DFT results

- TiZrO4 [I41md]: r2SCAN bulk over shear modulus 2.22, longitudinal sound speed 8.58 km/s, transverse sound speed 4.55 km/s, mean sound speed 5.09 km/s, Debye temperature 669 K, minimum lattice thermal conductivity 1.9 W/(m K)
- marcasite-type RuAs2 [Pnnm]: r2SCAN bulk over shear modulus 1.37, longitudinal sound speed 6.26 km/s, transverse sound speed 3.81 km/s, mean sound speed 4.21 km/s, Debye temperature 488 K, minimum lattice thermal conductivity 1.2 W/(m K)